DFT results

We ran r²SCAN on Sc3MgCo [P21/m] and found that its formation energy is 0.0 eV per atom.